sulfur-doped InSb (F-43m) with a dopant concentration of 4.5×10²⁰ atoms/cm³ (3.12% of the antimony replaced), neutral dopant repeated periodically, cell clamped at the dopant-free r2SCAN+rVV10 lattice, SO coupling ignored / TASK on r2SCAN geometries (remark: not checked against measurements) / εF − εc for rigid undoped-host bands at matched electron concentration 0.994 eV / N(EF) of the undoped host with rigid bands filled to the same electron concentration 2.8e+21 per eV per cm³
O vacancy near the amorphous Y2O3/amorphous SiO2 interface, d = 5.6 Å from interface 1 into a-SiO2, local coordination 2 × Si / HISS (remark: one site in one model; includes a wider rearrangement of the stack; an unsure charge correction; the same calculation in HSE06 missed its lab check) / defect effective U parameter centered on charge state +1 -2.00 eV
the reaction SiHCl3* → SiHCl2* + Cl* on Si-terminated IrSi(011) (axes b < a < c) precovered with 3.8 PF3 per nm², 1.57 nm² cell / harmonic transition-state theory on optB88-vdW//rev-vdW-DF2 (remark: the same calculation in rev-vdW-DF2 missed its lab check on clean surfaces' barriers; a lower path, on which other bonds change too, may exist; may be too fast, as any rise to the separated fragments isn't counted) / log₁₀ of the forward rate constant kf (s⁻¹) at 200 °C -1.5 / log₁₀ of the forward rate constant kf (s⁻¹) at 300 °C 0.8 / log₁₀ of the forward rate constant kf (s⁻¹) at 400 °C 2.5 / log10 of the reactive sticking coefficient at 300 °C, neglecting site blocking by the layer -11.1
MoO2I2* → MoO2I* + I* on Mo(110) precovered with 10.7 CO/nm², slab cell with a surface area of 1.12 nm² / harmonic transition-state theory on r2SCAN+rVV10//rev-vdW-DF2 (remark: the same calculation in rev-vdW-DF2 missed its lab check on clean surfaces' barriers; the layer rearranges into a higher form than its reference, and a lower one may exist; the barrier may be too high, as the path starts above the reactants' lowest state; the saddle has no imaginary mode on a rigid slab; may be too fast, as any rise to the separated fragments isn't counted) / log₁₀ of the forward rate constant kf (s⁻¹) at 200 °C -3.1 / log₁₀ of the forward rate constant kf (s⁻¹) at 300 °C -0.4 / log₁₀ of the forward rate constant kf (s⁻¹) at 400 °C 1.5
Mg diffusion along the fcc Al Σ3[1-10](112) STGB / RPBE (remark: the same calculation in r2SCAN missed its lab check; may depend on the cell's width) / activation energy in the easiest direction minus the bulk value -0.34 eV / ΔQ + E_seg for the direction of lowest activation energy, with ΔQ = Qgb − Q_bulk -0.55 eV
elementary step Rh(CH2CHCH2)(CO)2* → Rh(CH2CHCH)(CO)2* + H* on RhAl(110) (Al/Rh termination, CH3CH(CH2)CH3 precoverage 2.0 nm⁻²), slab cell with a surface area of 1.01 nm² / optB88-vdW//rev-vdW-DF2 (remark: the same calculation in rev-vdW-DF2 missed its lab check on clean surfaces' barriers; the layer rearranges into a higher form than its reference, and a lower one may exist; the barrier may be too high, as the path starts above the reactants' lowest state) / intrinsic activation energy of the surface step, from the adsorbed reactant 1.08 eV
w-aluminum nitride, Zn_Al-V_Al complex, charge -1, spin 3/2, about Cs symmetry, nucleus: Al with 4 N at 1.86 to 1.89 Å, 5.02 Å from the atom with the most spin, mean of 2 alike / PBEsol on HSE06 geometries (remark: the isotropic part lacks core polarization) / ²⁷Al Fermi contact coupling A_iso -7.59 MHz / axial part b of the aluminum-27 hyperfine interaction (A∥ = A_iso + 2b) 0.32 MHz
SiO2(101) (α-cristobalite, 4.9 single silanols/nm²), reaction O-Ti(C5H5)(NMe2)2* + NH3 → O-Ti(C5H5)(NH2)(NMe2)* + HNMe2 (co-reactant's ligand exchange; following O-H* + TiCp(NMe2)3 → O-Ti(C5H5)(NMe2)2* + HNMe2; the grafted Ti is bonded to one O of the surface), A_cell = 1.63 nm² / r2SCAN+rVV10 (remark: not checked against measurements) / energy of adsorption of the unreacted species (exothermic taken as negative) -0.76 eV / final-state energy with the by-product desorbed, referenced to the isolated reactants 0.23 eV / E(separated products) − E(separated reactants) at the best site found -0.06 eV / E(adsorbed products before desorption) − E(separated reactants) -0.12 eV / desorption energy of the gaseous byproduct 0.35 eV
amorphous SiOCN (hydrogen content 11 at.%, cell composition Si40O40N18C10H14), reaction Si-O + CH3OH → Si-OCH3 + H-O of one molecule with one Si-O bond, a single typical 1.64 Å bond between the attacked Si (bound to 2 O, 2 C) and the leaving O (bound to 2 Si, bond angle 120°) / PBE0-D3(BJ) on r2SCAN+rVV10 geometries (remark: the same calculation in r2SCAN+rVV10 missed its lab check on reaction energies; the glass is a bond-switching model; other bonds change too; the attacked bond doesn't fully break) / overall reaction energy from the free gas molecule and guest-free glass to the product (negative if downhill) 1.44 eV
amorphous In-Ga-Zn-O (In:Ga:Zn = 3:2:1), O atom (bonded to 3 In and 1 Ga; 3.59 Å from the defect) at interstitial H (charge -1; as H on metal; nearest metals In at 1.8 Å, Ga at 2.4 Å, Ga at 2.9 Å, In at 2.9 Å and Zn at 3.0 Å) / r2SCAN (remark: not checked against measurements; a learned potential made the glass; usually not the lowest form at this charge; without the cell's charged background, about 0.2 eV higher per unit of positive charge; with the core hole its sign may differ) / O 1s XPS binding energy shift (initial-state approximation) referenced to the mean of all O sites in the defect-free film -0.56 eV / initial-state O 1s core-level binding energy shift relative to the same atom in the defect-free structure 0.07 eV
the product complex of the gas-phase abstraction Rh(EtCp)(CO)2 + O → Rh(cyclo[C(CH2CH2)CHCHCHCH])(CO)2 + OH, triplet / ωB97X-D3(BJ) / scissile C–H bond distance 4.19 Å / C-H MBO (bond broken on reaction) 0.00 / r(O–H) for the bond made in the reaction 0.97 Å / Mayer bond order of the O–H bond formed in the reaction 0.97
lone Co adatom at a square-microfaceted A step on Ru(0001) / r2SCAN+rVV10 (remark: this method missed its lab check on metal adatoms; the slab's magnetism may be an artefact) / ΔE_ads at the bottom of the step, from the free atom (negative for exothermic adsorption) -4.939 eV
monoclinic gallium oxide, Li_Ga-S_O complex, charge 0, on the Ga site with 4 O at 1.84 to 1.87 Å and the O site with 3 Ga at 1.84 to 1.94 Å, atom: O with 1 S at 1.73 Å, 1 Li at 1.88 Å and 1 Ga at 1.91 Å, 1.3 Å from the defect / HSE06 ΔSCF on r2SCAN geometries (remark: such values missed their lab check) / O 1s binding energy shift with respect to the corresponding site in the pristine bulk 0.61 eV / O 1s XPS chemical shift vs. the mean of all oxygen sites in the defect-free crystal 0.74 eV
reaction Si3H8* → SiH3SiHSiH3* + H* on Ru/Si-terminated CsCl-type RuSi(110) with 3.1 PF3 per nm² preadsorbed, slab cell with a surface area of 0.97 nm² / harmonic transition-state theory on optB88-vdW//rev-vdW-DF2 (remark: the same calculation in rev-vdW-DF2 missed its lab check on clean surfaces' barriers; an adsorbate has partly split; an adsorbed state may be short-lived) / base-10 logarithm of the per-site reverse rate constant in s⁻¹ at 300 °C and unit coverages 5.7
amorphous In-Zn oxide (In:Zn = 1:2), Zn atom (bonded to 4 O; 3.84 Å from the defect) at an O vacancy holding one H (charge +1; as H on metal; the missing O was bonded to 2 In and 1 Zn; nearest metals Zn at 1.8 Å, In at 2.0 Å, In at 2.3 Å, In at 3.2 Å and Zn at 3.5 Å) / r2SCAN (remark: such values missed their lab check; a learned potential made the glass) / QCC C_Q for Zn-67 19.1 MHz / quadrupolar asymmetry parameter ηQ 0.71
amorphous Ga-Zn oxide (Ga:Zn = 1:5), O atom (bonded to 4 Zn at 1.92 to 2.08 Å), defect-free, quenched sample 5 / r2SCAN (remark: such values missed their lab check; a learned potential made the glass) / ¹⁷O quadrupolar coupling constant C_Q 2.31 MHz / quadrupolar asymmetry parameter ηQ 0.42